We ran HSE06 on oxygen incorporated on the nitrogen sublattice neighboring lithium incorporated on the aluminum sublattice in wurtzite AlN in P6$_{3}$mc (charge +1, spin 1, about Cs symmetry, nucleus: N with 4 Al at 1.88 to 1.90 Å, 2.93 Å from the atom with the most spin, mean of 2 alike) and found that its isotropic ¹⁴N hyperfine coupling a is 1.30 MHz, its axial ¹⁴N hyperfine coupling b (A∥ = a + 2b) is 1.19 MHz, its quadrupole coupling eQVzz/h of ¹⁴N is 0.19 MHz, its field-gradient asymmetry η is 0.43, its net spin on the atom (in its Voronoi cell) is 0.040 electrons and its net s spin on the atom (in its PAW sphere) is 0.002 electrons.

We ran r2SCAN on HSE06 geometries on silver incorporated on the silicon sublattice in β-Si$_{3}$N$_{4}$ in P6$_{3}$/m (charge 0, spin 3/2, about Cs symmetry, nucleus: N with 2 Si at 1.67 to 1.68 Å and 1 Ag at 2.01 Å, 3.35 Å from the atom with the most spin, mean of 2 alike) (remark: in a test radical the isotropic part was over 25% off the all-electron value) and found that its isotropic ¹⁴N hyperfine coupling a is 8.73 MHz and its axial ¹⁴N hyperfine coupling b (A∥ = a + 2b) is 3.24 MHz.

We ran DD-PBE0 on HSE06 geometries on magnesium incorporated on the boron sublattice in hexagonal BN (at the measured lattice, charge 0, spin 1/2, about C1 symmetry, nucleus: N with 3 B at 1.44 to 1.45 Å, 2.4 Å from the atom with the most spin, mean of 2 alike) and found that its isotropic ¹⁴N hyperfine coupling a is 9.01 MHz, its axial ¹⁴N hyperfine coupling b (A∥ = a + 2b) is 2.50 MHz and its net spin on the atom (in its Voronoi cell) is 0.039 electrons.

When a nitrogen monovacancy neighboring manganese incorporated on the gallium sublattice in hexagonal GaN (charge +3, spin 2, about Cs symmetry, nucleus: N with 1 Mn at 1.88 Å and 3 Ga at 1.93 to 1.99 Å, 1.88 Å from the atom with the most spin, mean of 2 alike) is calculated with PBEsol on HSE06 geometries, the isotropic ¹⁴N hyperfine coupling a is 0.58 MHz, the axial ¹⁴N hyperfine coupling b (A∥ = a + 2b) is -1.13 MHz, the quadrupole coupling eQVzz/h of ¹⁴N is -1.09 MHz and the net spin on the atom (in its Voronoi cell) is 0.068 electrons.